| Compound | Space group | Functional | Remark | Average electron effective mass [m_0] |
|---|---|---|---|---|
| S4TeZr | No. 12 | DFT-LDA | doubtful | 0.26 |
| CsGaSe2 | C2/c | mTASK | doubtful | 1.04 |
| Ca2F2Na2SeTe | No. 99 | r2SCAN+rVV10 | - | 0.35 |
| Al4AsBi3 | No. 25 | LMBJ | - | 0.04 |
| diphosphorus triselenide | No. 164 | r2SCAN-L | doubtful: the gap is so narrow that the bands may be inverted | 0.10 |
| NbO6ScSr2 | No. 225 | BEEF-vdW | - | 0.65 |
| SiGeBi2Se6 | P31m | HSE06+D3(BJ) | - | 0.28 |
| Ag2BGaSSe3 | No. 1 | r2SCAN+D3(BJ) | - | 0.17 |